Relaxed structures from a DFT study of SiF4 adsorbed on Si-terminated IrSi(011) (axes b < a < c) precovered with 15.3 Si per nm²

They can include metastable forms and reference structures, such as a clean host or a free molecule. Learned potentials proposed many of the starting structures, and made any amorphous part.

A slab (F4Ir48Si73), relaxed in rev-vdW-DF2 with the first 48 atoms held:
125
Lattice="13.176 0 0 -5.5698 11.9409 0 0 0 27.5" pbc="T T F"
Si 6.923 2.416 6
Si -0.296 2.818 6
Si 2.237 5.401 6
Si 8.194 5.803 6
Si -2.449 8.386 6
Si 3.507 8.788 6
Si 6.04 11.371 6
Si -1.179 11.774 6
Ir 0.398 0.6 6.788
Ir 4.62 2.107 6.788
Ir 8.888 3.585 6.788
Ir -0.066 5.092 6.788
Ir 4.201 6.571 6.788
Ir 8.423 8.078 6.788
Ir -0.485 9.556 6.788
Ir 3.737 11.063 6.788
Ir 6.696 0.194 7.05
Ir 10.963 1.672 7.05
Ir 2.009 3.179 7.05
Ir 6.277 4.657 7.05
Ir -2.677 6.164 7.05
Ir 1.59 7.643 7.05
Ir 5.812 9.15 7.05
Ir -3.096 10.628 7.05
Si 2.703 0.961 7.837
Si 8.66 1.364 7.837
Si 11.193 3.947 7.837
Si 3.973 4.349 7.837
Si 6.506 6.932 7.837
Si -0.713 7.334 7.837
Si 1.82 9.917 7.837
Si 7.777 10.319 7.837
Si 12.434 0.724 8.916
Si 5.215 1.126 8.916
Si 7.747 3.709 8.916
Si 0.528 4.111 8.916
Si 3.061 6.694 8.916
Si 9.018 7.096 8.916
Si -1.625 9.68 8.916
Si 4.331 10.082 8.916
Ir 10.131 0.415 9.704
Ir 1.222 1.894 9.704
Ir 5.444 3.401 9.704
Ir 9.712 4.879 9.704
Ir 0.758 6.386 9.704
Ir 5.025 7.864 9.704
Ir -3.929 9.371 9.704
Ir 0.339 10.849 9.704
Ir -1.365 2.994 9.915
Ir 3.323 0.026 10.013
Ir 7.525 1.504 10.002
Ir 2.821 4.488 9.96
Ir 7.104 5.973 10.039
Ir -1.828 7.48 10
Ir 2.434 8.952 9.969
Ir 6.648 10.456 9.957
Si 9.516 2.669 10.646
Si 3.469 2.324 10.717
Si 7.302 8.264 10.729
Si 0.186 8.6 10.725
Si -4.552 11.621 10.72
Si -1.153 5.238 10.763
Si 4.806 5.624 10.761
Si 2.613 11.221 10.772
Si 0.166 2.083 11.811
Si 8.531 4.979 11.813
Si 1.38 5.51 11.848
Si 3.924 8.016 11.83
Si -3.342 8.339 11.837
Si -0.79 10.998 11.832
Si 5.167 11.331 11.79
Si 6.02 2.479 11.855
Ir 11.02 1.69 12.398
Ir -2.685 6.129 12.604
Ir 5.872 9.203 12.635
Ir -3.099 10.635 12.57
Ir 6.704 0.236 12.704
Ir 8.305 2.681 12.729
Ir 1.661 7.768 12.746
Ir 4.06 1.254 12.753
Ir 2.023 3.318 12.806
Ir 3.665 5.802 12.839
Ir 7.876 7.192 12.822
Ir -1.073 8.704 12.755
Ir 7.471 11.726 12.844
Ir 6.27 4.718 12.873
Ir 3.263 10.258 12.9
Ir -0.586 4.353 13.024
Si 10.336 3.726 13.539
Si 9.163 0.565 13.572
Si 8.21 9.498 13.619
Si 0.871 9.979 13.593
Si 1.821 0.941 13.691
Si 4.347 3.523 13.657
Si -0.36 6.63 13.672
Si 5.591 6.99 13.672
Si 12.041 1.292 14.606
Si 7.879 4.142 14.724
Si 0.531 3.08 14.805
Si 9.546 5.893 14.825
Si 4.995 9.237 14.893
Si 1.914 6.782 14.984
Si -2.808 10.411 14.99
Si 6.523 0.434 15.134
Si 2.43 4.442 15.081
Si 2.648 9.001 15.104
Si 4.463 1.5 15.236
Si 6.685 10.876 15.199
Si -0.948 8.987 15.273
Si 8.381 1.894 15.416
Si 5.843 5.021 15.393
Si 7.948 7.52 15.358
Si -1.447 4.942 15.477
Si 10.616 2.805 15.854
Si 2.444 0.597 15.979
Si -0.187 6.865 16.171
Si 5.754 7.244 16.209
Si 8.482 9.628 16.171
Si 0.899 10.221 16.169
Si 4.253 3.597 16.31
F 3.918 11.512 17.734
F 11.762 0.519 18.468
F 5.646 9.971 18.849
Si 5.056 11.429 18.824
F 4.45 11.78 20.232

A slab (F4Ir48Si73), relaxed in rev-vdW-DF2 with the first 48 atoms held:
125
Lattice="13.176 0 0 -5.5698 11.9409 0 0 0 27.5" pbc="T T F"
Si 6.923 2.416 6
Si -0.296 2.818 6
Si 2.237 5.401 6
Si 8.194 5.803 6
Si -2.449 8.386 6
Si 3.507 8.788 6
Si 6.04 11.371 6
Si -1.179 11.774 6
Ir 0.398 0.6 6.788
Ir 4.62 2.107 6.788
Ir 8.888 3.585 6.788
Ir -0.066 5.092 6.788
Ir 4.201 6.571 6.788
Ir 8.423 8.078 6.788
Ir -0.485 9.556 6.788
Ir 3.737 11.063 6.788
Ir 6.696 0.194 7.05
Ir 10.963 1.672 7.05
Ir 2.009 3.179 7.05
Ir 6.277 4.657 7.05
Ir -2.677 6.164 7.05
Ir 1.59 7.643 7.05
Ir 5.812 9.15 7.05
Ir -3.096 10.628 7.05
Si 2.703 0.961 7.837
Si 8.66 1.364 7.837
Si 11.193 3.947 7.837
Si 3.973 4.349 7.837
Si 6.506 6.932 7.837
Si -0.713 7.334 7.837
Si 1.82 9.917 7.837
Si 7.777 10.319 7.837
Si 12.434 0.724 8.916
Si 5.215 1.126 8.916
Si 7.747 3.709 8.916
Si 0.528 4.111 8.916
Si 3.061 6.694 8.916
Si 9.018 7.096 8.916
Si -1.625 9.68 8.916
Si 4.331 10.082 8.916
Ir 10.131 0.415 9.704
Ir 1.222 1.894 9.704
Ir 5.444 3.401 9.704
Ir 9.712 4.879 9.704
Ir 0.758 6.386 9.704
Ir 5.025 7.864 9.704
Ir -3.929 9.371 9.704
Ir 0.339 10.849 9.704
Ir -1.365 2.994 9.915
Ir 3.322 0.025 10.012
Ir 7.526 1.504 10
Ir 2.821 4.489 9.958
Ir 7.104 5.972 10.039
Ir -1.829 7.48 10
Ir 2.433 8.952 9.968
Ir 6.648 10.456 9.956
Si 9.516 2.669 10.646
Si 3.468 2.325 10.713
Si 7.302 8.263 10.728
Si 0.186 8.6 10.725
Si -4.553 11.62 10.721
Si -1.153 5.238 10.761
Si 4.805 5.623 10.762
Si 2.614 11.221 10.77
Si 0.165 2.079 11.812
Si 8.529 4.978 11.813
Si 1.379 5.508 11.848
Si 3.921 8.013 11.829
Si -3.344 8.338 11.839
Si -0.793 10.994 11.831
Si 5.168 11.331 11.791
Si 6.02 2.479 11.855
Ir 11.019 1.689 12.4
Ir -2.687 6.128 12.602
Ir 5.87 9.199 12.629
Ir -3.101 10.635 12.572
Ir 6.704 0.233 12.698
Ir 4.06 1.249 12.743
Ir 8.304 2.681 12.729
Ir 1.659 7.766 12.746
Ir 2.023 3.315 12.799
Ir 3.664 5.801 12.842
Ir 7.875 7.191 12.821
Ir -1.075 8.701 12.754
Ir 7.469 11.725 12.845
Ir 6.269 4.717 12.875
Ir 3.263 10.256 12.898
Ir -0.587 4.35 13.019
Si 10.334 3.726 13.539
Si 9.161 0.563 13.57
Si 8.204 9.5 13.621
Si 0.87 9.978 13.591
Si 1.827 0.934 13.697
Si 4.346 3.518 13.655
Si -0.362 6.627 13.671
Si 5.59 6.99 13.672
Si 12.043 1.29 14.607
Si 7.877 4.141 14.727
Si 0.535 3.078 14.795
Si 9.546 5.892 14.825
Si 4.993 9.242 14.887
Si 1.91 6.779 14.983
Si -2.814 10.421 14.995
Si 6.512 0.434 15.126
Si 2.429 4.44 15.08
Si 2.646 8.998 15.1
Si 4.446 1.492 15.231
Si 6.677 10.88 15.22
Si -0.956 8.988 15.271
Si 8.376 1.891 15.415
Si 5.839 5.018 15.394
Si 7.947 7.519 15.356
Si -1.448 4.939 15.478
Si 10.614 2.802 15.851
Si 2.427 0.602 15.997
Si -0.191 6.864 16.17
Si 5.752 7.245 16.206
Si 8.478 9.628 16.173
Si 0.895 10.221 16.161
Si 4.248 3.59 16.309
F 12.617 1.038 18.24
F 0.885 3.178 18.339
Si 0.374 1.927 19.149
F 1.594 1.079 19.666
F -0.463 2.431 20.384

A slab (F4Ir48Si73), relaxed in rev-vdW-DF2 with the first 48 atoms held:
125
Lattice="13.176 0 0 -5.5698 11.9409 0 0 0 27.5" pbc="T T F"
Si 6.923 2.416 6
Si -0.296 2.818 6
Si 2.237 5.401 6
Si 8.194 5.803 6
Si -2.449 8.386 6
Si 3.507 8.788 6
Si 6.04 11.371 6
Si -1.179 11.774 6
Ir 0.398 0.6 6.788
Ir 4.62 2.107 6.788
Ir 8.888 3.585 6.788
Ir -0.066 5.092 6.788
Ir 4.201 6.571 6.788
Ir 8.423 8.078 6.788
Ir -0.485 9.556 6.788
Ir 3.737 11.063 6.788
Ir 6.696 0.194 7.05
Ir 10.963 1.672 7.05
Ir 2.009 3.179 7.05
Ir 6.277 4.657 7.05
Ir -2.677 6.164 7.05
Ir 1.59 7.643 7.05
Ir 5.812 9.15 7.05
Ir -3.096 10.628 7.05
Si 2.703 0.961 7.837
Si 8.66 1.364 7.837
Si 11.193 3.947 7.837
Si 3.973 4.349 7.837
Si 6.506 6.932 7.837
Si -0.713 7.334 7.837
Si 1.82 9.917 7.837
Si 7.777 10.319 7.837
Si 12.434 0.724 8.916
Si 5.215 1.126 8.916
Si 7.747 3.709 8.916
Si 0.528 4.111 8.916
Si 3.061 6.694 8.916
Si 9.018 7.096 8.916
Si -1.625 9.68 8.916
Si 4.331 10.082 8.916
Ir 10.131 0.415 9.704
Ir 1.222 1.894 9.704
Ir 5.444 3.401 9.704
Ir 9.712 4.879 9.704
Ir 0.758 6.386 9.704
Ir 5.025 7.864 9.704
Ir -3.929 9.371 9.704
Ir 0.339 10.849 9.704
Ir -1.365 2.994 9.915
Ir 3.323 0.026 10.014
Ir 7.526 1.504 10.001
Ir 2.82 4.488 9.96
Ir 7.104 5.972 10.039
Ir -1.829 7.48 10
Ir 2.433 8.952 9.968
Ir 6.648 10.456 9.956
Si 9.516 2.669 10.646
Si 3.469 2.324 10.716
Si 7.302 8.264 10.727
Si 0.186 8.6 10.726
Si -4.552 11.62 10.721
Si -1.153 5.238 10.763
Si 4.806 5.624 10.761
Si 2.613 11.221 10.77
Si 0.166 2.083 11.812
Si 8.531 4.978 11.813
Si 1.38 5.51 11.848
Si 3.923 8.015 11.829
Si -3.342 8.339 11.838
Si -0.792 10.997 11.832
Si 5.168 11.331 11.79
Si 6.02 2.478 11.855
Ir 11.02 1.69 12.4
Ir -2.685 6.129 12.603
Ir 5.871 9.201 12.632
Ir -3.101 10.635 12.573
Ir 6.704 0.235 12.702
Ir 8.305 2.681 12.73
Ir 1.66 7.767 12.748
Ir 4.059 1.253 12.752
Ir 2.023 3.318 12.806
Ir 3.665 5.802 12.839
Ir 7.876 7.191 12.819
Ir -1.074 8.704 12.756
Ir 7.47 11.726 12.844
Ir 6.27 4.718 12.873
Ir 3.263 10.257 12.897
Ir -0.585 4.352 13.024
Si 10.336 3.727 13.538
Si 9.162 0.563 13.569
Si 8.205 9.499 13.619
Si 0.87 9.979 13.592
Si 1.821 0.94 13.692
Si 4.347 3.522 13.657
Si -0.361 6.629 13.673
Si 5.592 6.989 13.67
Si 12.043 1.291 14.607
Si 7.879 4.145 14.724
Si 0.532 3.08 14.805
Si 9.549 5.894 14.825
Si 4.995 9.239 14.89
Si 1.912 6.782 14.986
Si -2.812 10.414 14.994
Si 6.52 0.435 15.131
Si 2.431 4.443 15.081
Si 2.648 9 15.101
Si 4.459 1.499 15.236
Si 6.681 10.88 15.211
Si -0.952 8.987 15.273
Si 8.377 1.896 15.412
Si 5.842 5.022 15.393
Si 7.948 7.519 15.354
Si -1.447 4.941 15.478
Si 10.616 2.805 15.852
Si 2.439 0.6 15.982
Si -0.189 6.866 16.172
Si 5.755 7.246 16.207
Si 8.478 9.627 16.172
Si 0.897 10.222 16.166
Si 4.253 3.597 16.311
F 11.222 0.163 18.327
F 4.215 9.972 18.327
F 8.665 0.339 18.473
Si 4.35 11.43 18.904
F 4.435 11.375 20.472

A slab (F4Ir48Si73), relaxed in rev-vdW-DF2 with the first 48 atoms held:
125
Lattice="13.176 0 0 -5.5698 11.9409 0 0 0 27.5" pbc="T T F"
Si 6.923 2.416 6
Si -0.296 2.818 6
Si 2.237 5.401 6
Si 8.194 5.803 6
Si -2.449 8.386 6
Si 3.507 8.788 6
Si 6.04 11.371 6
Si -1.179 11.774 6
Ir 0.398 0.6 6.788
Ir 4.62 2.107 6.788
Ir 8.888 3.585 6.788
Ir -0.066 5.092 6.788
Ir 4.201 6.571 6.788
Ir 8.423 8.078 6.788
Ir -0.485 9.556 6.788
Ir 3.737 11.063 6.788
Ir 6.696 0.194 7.05
Ir 10.963 1.672 7.05
Ir 2.009 3.179 7.05
Ir 6.277 4.657 7.05
Ir -2.677 6.164 7.05
Ir 1.59 7.643 7.05
Ir 5.812 9.15 7.05
Ir -3.096 10.628 7.05
Si 2.703 0.961 7.837
Si 8.66 1.364 7.837
Si 11.193 3.947 7.837
Si 3.973 4.349 7.837
Si 6.506 6.932 7.837
Si -0.713 7.334 7.837
Si 1.82 9.917 7.837
Si 7.777 10.319 7.837
Si 12.434 0.724 8.916
Si 5.215 1.126 8.916
Si 7.747 3.709 8.916
Si 0.528 4.111 8.916
Si 3.061 6.694 8.916
Si 9.018 7.096 8.916
Si -1.625 9.68 8.916
Si 4.331 10.082 8.916
Ir 10.131 0.415 9.704
Ir 1.222 1.894 9.704
Ir 5.444 3.401 9.704
Ir 9.712 4.879 9.704
Ir 0.758 6.386 9.704
Ir 5.025 7.864 9.704
Ir -3.929 9.371 9.704
Ir 0.339 10.849 9.704
Ir -1.365 2.994 9.915
Ir 3.322 0.025 10.012
Ir 7.526 1.504 10
Ir 2.821 4.489 9.958
Ir 7.104 5.972 10.039
Ir -1.829 7.48 10
Ir 2.433 8.952 9.968
Ir 6.648 10.456 9.956
Si 9.516 2.669 10.646
Si 3.468 2.325 10.713
Si 7.303 8.263 10.728
Si 0.186 8.6 10.725
Si -4.553 11.62 10.722
Si -1.153 5.239 10.761
Si 4.805 5.623 10.762
Si 2.614 11.221 10.77
Si 0.165 2.079 11.812
Si 8.529 4.978 11.813
Si 1.38 5.508 11.848
Si 3.922 8.013 11.829
Si -3.344 8.339 11.84
Si -0.793 10.994 11.831
Si 5.168 11.331 11.791
Si 6.02 2.479 11.855
Ir 11.019 1.689 12.4
Ir -2.687 6.128 12.602
Ir 5.87 9.199 12.629
Ir -3.101 10.636 12.572
Ir 6.704 0.233 12.698
Ir 4.06 1.249 12.743
Ir 8.304 2.681 12.729
Ir 1.659 7.766 12.746
Ir 2.024 3.316 12.799
Ir 3.664 5.801 12.842
Ir 7.875 7.191 12.821
Ir -1.075 8.701 12.755
Ir 7.469 11.725 12.845
Ir 6.269 4.717 12.876
Ir 3.263 10.256 12.898
Ir -0.587 4.35 13.019
Si 10.335 3.726 13.539
Si 9.161 0.563 13.57
Si 8.204 9.5 13.621
Si 0.87 9.978 13.591
Si 1.827 0.934 13.697
Si 4.346 3.518 13.655
Si -0.362 6.627 13.672
Si 5.591 6.99 13.672
Si 12.044 1.289 14.607
Si 7.878 4.141 14.727
Si 0.535 3.078 14.795
Si 9.547 5.892 14.825
Si 4.993 9.242 14.887
Si 1.91 6.779 14.984
Si -2.814 10.421 14.996
Si 6.512 0.434 15.126
Si 2.429 4.44 15.08
Si 2.646 8.998 15.1
Si 4.446 1.491 15.23
Si 6.678 10.88 15.22
Si -0.956 8.988 15.272
Si 8.376 1.891 15.415
Si 5.839 5.018 15.394
Si 7.947 7.519 15.356
Si -1.447 4.938 15.478
Si 10.615 2.801 15.852
Si 2.427 0.603 15.998
Si -0.191 6.864 16.17
Si 5.752 7.245 16.206
Si 8.478 9.628 16.173
Si 0.895 10.221 16.161
Si 4.248 3.59 16.309
F 12.636 1.044 18.245
F 0.911 3.179 18.343
Si 0.402 1.927 19.151
F 1.621 1.074 19.659
F -0.427 2.43 20.392

A slab (F4Ir48Si73), relaxed in rev-vdW-DF2 with the first 48 atoms held:
125
Lattice="13.176 0 0 -5.5698 11.9409 0 0 0 27.5" pbc="T T F"
Si 6.923 2.416 6
Si -0.296 2.818 6
Si 2.237 5.401 6
Si 8.194 5.803 6
Si -2.449 8.386 6
Si 3.507 8.788 6
Si 6.04 11.371 6
Si -1.179 11.774 6
Ir 0.398 0.6 6.788
Ir 4.62 2.107 6.788
Ir 8.888 3.585 6.788
Ir -0.066 5.092 6.788
Ir 4.201 6.571 6.788
Ir 8.423 8.078 6.788
Ir -0.485 9.556 6.788
Ir 3.737 11.063 6.788
Ir 6.696 0.194 7.05
Ir 10.963 1.672 7.05
Ir 2.009 3.179 7.05
Ir 6.277 4.657 7.05
Ir -2.677 6.164 7.05
Ir 1.59 7.643 7.05
Ir 5.812 9.15 7.05
Ir -3.096 10.628 7.05
Si 2.703 0.961 7.837
Si 8.66 1.364 7.837
Si 11.193 3.947 7.837
Si 3.973 4.349 7.837
Si 6.506 6.932 7.837
Si -0.713 7.334 7.837
Si 1.82 9.917 7.837
Si 7.777 10.319 7.837
Si 12.434 0.724 8.916
Si 5.215 1.126 8.916
Si 7.747 3.709 8.916
Si 0.528 4.111 8.916
Si 3.061 6.694 8.916
Si 9.018 7.096 8.916
Si -1.625 9.68 8.916
Si 4.331 10.082 8.916
Ir 10.131 0.415 9.704
Ir 1.222 1.894 9.704
Ir 5.444 3.401 9.704
Ir 9.712 4.879 9.704
Ir 0.758 6.386 9.704
Ir 5.025 7.864 9.704
Ir -3.929 9.371 9.704
Ir 0.339 10.849 9.704
Ir -1.365 2.994 9.915
Ir 3.323 0.026 10.013
Ir 7.525 1.504 10.001
Ir 2.82 4.488 9.96
Ir 7.104 5.972 10.038
Ir -1.829 7.48 10
Ir 2.433 8.952 9.968
Ir 6.649 10.457 9.955
Si 9.516 2.669 10.646
Si 3.469 2.324 10.716
Si 7.305 8.263 10.725
Si 0.185 8.6 10.726
Si -4.552 11.621 10.721
Si -1.153 5.238 10.763
Si 4.806 5.623 10.761
Si 2.614 11.221 10.772
Si 0.165 2.083 11.812
Si 8.531 4.979 11.813
Si 1.379 5.51 11.849
Si 3.918 8.012 11.827
Si -3.343 8.339 11.839
Si -0.792 10.997 11.831
Si 5.167 11.332 11.79
Si 6.02 2.479 11.855
Ir 11.02 1.69 12.401
Ir -2.686 6.129 12.605
Ir 5.87 9.196 12.617
Ir -3.101 10.635 12.57
Ir 6.704 0.235 12.701
Ir 8.305 2.682 12.729
Ir 4.059 1.253 12.751
Ir 2.022 3.317 12.807
Ir 3.664 5.801 12.839
Ir 7.875 7.191 12.819
Ir 1.659 7.768 12.75
Ir -1.075 8.703 12.756
Ir 7.468 11.725 12.844
Ir 6.269 4.718 12.875
Ir 3.265 10.258 12.903
Ir -0.586 4.353 13.023
Si 10.335 3.726 13.541
Si 9.162 0.565 13.573
Si 8.203 9.5 13.618
Si 0.869 9.98 13.592
Si 1.82 0.939 13.692
Si 4.346 3.522 13.658
Si -0.362 6.629 13.674
Si 5.589 6.992 13.669
Si 12.045 1.291 14.609
Si 7.878 4.141 14.725
Si 0.531 3.082 14.805
Si 9.544 5.893 14.826
Si 4.99 9.252 14.87
Si 1.909 6.78 14.988
Si -2.813 10.413 14.99
Si 6.521 0.435 15.13
Si 2.43 4.442 15.082
Si 2.644 8.998 15.101
Si 4.46 1.499 15.236
Si 6.683 10.884 15.218
Si -0.955 8.986 15.272
Si 8.381 1.893 15.418
Si 5.843 5.023 15.395
Si 7.944 7.52 15.354
Si -1.45 4.94 15.479
Si 10.616 2.801 15.856
Si 2.44 0.599 15.981
Si -0.192 6.866 16.173
Si 5.747 7.251 16.2
Si 8.479 9.626 16.17
Si 0.893 10.222 16.163
Si 4.253 3.597 16.31
F 4.008 11.427 17.709
F 3.478 9.121 18.724
F 5.861 10.091 18.88
Si 4.326 10.435 18.895
F 3.955 11.128 20.257
